Simulation summary

free-standing (101) slab of polar orthorhombic (Pca21) Hf₀.₅Zr₀.₅O₂ with 12 cation layers, polar axis c, Hf and Zr in alternate planes, bare | r²SCAN+rVV10 (remark: not checked against measurements; it may have no barrier to the lower form; only metastable) | mean cation Bader charge Q_B in cation layer 1 from the positively polarised surface 2.57 e | mean cation Bader charge Q_B in cation layer 2 from the positively polarised surface 2.65 e | mean cation Bader charge Q_B in cation layer 3 from the positively polarised surface 2.67 e | mean cation Bader charge Q_B in cation layer 4 from the positively polarised surface 2.67 e | mean cation Bader charge Q_B in cation layer 5 from the positively polarised surface 2.67 e | mean cation Bader charge Q_B in cation layer 6 from the positively polarised surface 2.67 e
Yb-doped rocksalt AlN with 25% of the cation sites substituted, stress-free, one quasi-random Al36Yb12N48 cell | PBEsol (remark: not checked against measurements) | a lattice parameter 4.278 angstrom
Lu1 Si1 in Cmcm, orthorhombic, vacancy on the Lu sublattice | r²SCAN + transition-state theory with r²SCAN vibrations (remark: this method missed its lab check on diffusion in compounds) | log10(D_defect,b / cm² s⁻¹) at 300 °C -26.5
H-Si(111) surface with each top Si atom singly terminated, etch step (*Si)GeH2F + HF(g) + H2O(g) → *SiH + GeH2F2(g) + H2O(g) (HF breaking the last Ge-Si back bond, with H2O as the proton's relay), 1.15 nm² cell | r²SCAN+rVV10 (remark: its k-points omit Γ, so the gap may be too wide) | E_LUMO of the reacted slab (E_vac = 0, any gas product removed) -3.62 eV